Computed values

Compound & Theory & Remark & Solute tracer diffusion activation energy [eV] \\
\hline
Pb in Cu at 300 °C and +1.5 GPa & PBEsol energies in the five-frequency model & positive pressure is hydrostatic tension & 1.57 \\
Al impurity in Cu at 600 °C and −0.9 GPa & PBEsol energies in the five-frequency model & positive pressure is hydrostatic tension & 2.12 \\